[GGA-PBEsol] Rh-substituting Cl at the [001] symmetric tilt Σ5 (310) grain boundary in CsCl-type RhAl, Γ = 1/0.84 atoms/nm² (remark: not checked against measurements): min E_seg vs. substitutional solute in bulk RhAl (E_seg < 0: segregation favored) = -2.04 eV